First-principles data

We ran DFT-HSE06 on InB3NP3 [No. 6] (constrained to the GaB3NP3 lattice) and found that its electronic density of states near the Fermi level (within about 0.2 eV) is 0.092 states/eV per atom.
We ran optB88-vdW on YFeIrSi2 [I-4m2] (+1% biaxial strain in the (001) plane) and found that its theoretical energy gap is 0.00 eV.
We ran SevenNet-l3i5 (machine-learned potential) on HgGaSbSe [No. 160] (constrained to the HgGaSbTe lattice) and found that its shear modulus (VRH average) is 15.42 GPa, its modulus of elasticity (Hill average) is 38.47 GPa, its elastic stiffness coefficient c11 is 49.36 GPa, its elastic stiffness coefficient c12 is 16.95 GPa, its elastic stiffness coefficient c13 is 10.34 GPa and its elastic stiffness coefficient c33 is 54.31 GPa.
When Sb4TeSe3I4 [No. 156] is calculated with PET-OMAD-S+D3(BJ) (machine-learned potential), the ΔE_f is -0.43 eV/atom.
When MgSc5Cu3Ni3 [No. 44] is calculated with DFT-HSE06 (remark: doubtful: it includes the strain energy of another functional's geometry), the ΔE_f is -0.34 eV/atom.
We ran DFT-r2SCAN on IrNi3Ge2 [No. 156] and found that its electronic density of states near the Fermi level (within about 0.4 eV) is 0.577 states/eV per atom.
When Sn2Sb2O7 [No. 12] is calculated with DFT-r2SCAN, the ΔE_f is -1.35 eV/atom.
We ran DFT-r2SCAN on Zn2GeSiAs4 [No. 1] and found that its ΔE_f is -0.20 eV/atom.
When Co2AuSn [No. 123] (-2% biaxial strain parallel to (100)) is calculated with MVS, the electronic density of states near the Fermi level (within about 0.2 eV) is 1.085 states/eV per atom, the Fermi-surface average of v_F is 2.598 10⁵ m/s, the degree of spin polarisation around E_F is -62.77 % and the maximum local spin moment is 1.375 μB.
We ran PET-MAD-S 1.6 (machine-learned potential) on TaPd7 [No. 225] and found that its longitudinal wave velocity of the polycrystalline aggregate is 4.721 km s⁻¹, its transverse elastic wave velocity in the polycrystal is 2.429 km s⁻¹ and its Debye temperature Θ_D from the average sound velocity is 327.3 K.
When Cu2ZnSi2 [No. 12] is calculated with DFT-PBEsol, the B_0 is 115 GPa.
We ran DFT-r2SCAN on ordered Cd0.75Zn0.25Te [No. 160] and found that its hole effective mass (harmonic mean over directions) is 0.219 m₀.
We ran DFT-PBEsol on TaCu [Pm-3m] (remark: doubtful) and found that its k (193 nm) is 2.064.
When Y2FeC2 [No. 12] (+3% biaxial strain parallel to (001)) is calculated with PBEsol+DMFT, the largest local d moment surviving at long times in the paramagnet is 0.666 μB, the largest instantaneous d-shell moment m_inst is 1.838 μB and the quasiparticle mass enhancement is 1.759.
When Pt2In [No. 194] (at 15 GPa) is calculated with DFT-HSE06, the electronic density of states near the Fermi level (within about 0.2 eV) is 0.203 states/eV per atom.
We ran DFT-HSE06 on PbSiO4 [No. 216] (constrained to the SnSiO4 lattice) and found that its theoretical energy gap is 3.94 eV.